compound; symmetry; functional; remark; result
Cs₂NaCrI₆ (cesium sodium chromium iodide); P3̄m1, no. 164; HSE; -; computed band-gap energy 1.9 eV
Ti2N2O; Cmc21; MS0; doubtful; hole effective mass (harmonic mean over directions) 1.948 m_0